{"compound": "NdAl(BO₃)₂", "space_group": "R3̄, #148", "method": "DFT (r2SCAN)", "remark": "with a line 95% as strong at 980 cm⁻¹", "Raman shift of the most intense line above 50 cm⁻¹ [cm^-1]": 390}
{"compound": "boron monoxide (BO)", "space_group": "Pnnm, #58", "method": "DFT (r2SCAN)", "remark": "with a line 98% as strong at 530 cm⁻¹", "Raman shift of the most intense line above 50 cm⁻¹ [cm^-1]": 1378}
{"compound": "α-B2O3", "space_group": "P3121", "method": "DFT (r2SCAN)", "remark": "with a line 99% as strong at 723 cm⁻¹", "Raman shift of the most intense line above 50 cm⁻¹ [cm^-1]": 217}